Calculated properties

r²SCAN gives ScRuGa3 (Pm-3m) a volume per atom of 16 Å³ per atom.
HSE gives ZnGa₂ZrN₄ (R3m) a calculated E_g of 2.9 eV.
r²SCAN gives Cu₆GaAl (Fm3̄m) a net magnetic moment μ of 0.0 μB per atom.
r2SCAN+rVV10 gives BaZnBr4 (I41/a) a volume per atom of 32 Å³ per atom.
r2SCAN (Freysoldt) predicts that threefold vacancy beside Sn in HfO2 at Δμ(O) = −3.9 eV has a first-electron thermal trap depth below the CBM of 2.06 eV, an optical depth of the first trapped electron of 3.59 eV, a defect correlation energy U of -0.531 eV and a binding energy (BE) of 0.379 eV.
GGA-PBE gives Li2Ir (P6/mmm) a net magnetic moment μ of 0.0 μB per atom.
r²SCAN predicts that CsCl-type HfPt has a net magnetic moment μ of 0.0 μB per atom.
r2SCAN+rVV10 predicts that LaHfIr₂ (Cmcm) has a calculated E_g of 0.0 eV.